With DFT-PBEsol, we obtain for Mg2CoZn2Cd [C2/m] a density of electronic states g(E) within roughly 0.2 eV on either side of the Fermi level of 0.506 states/eV per atom, a spin polarization around the Fermi energy of 0.05 %, a polycrystalline shear modulus in the Voigt-Reuss-Hill approximation of 47.15 GPa, a Young's modulus (Voigt–Reuss–Hill average) of 119.4 GPa, a largest single-site spin moment (m_max) of 0.401 Bohr magnetons and a Poisson's ratio (Voigt–Reuss–Hill average) of 0.266.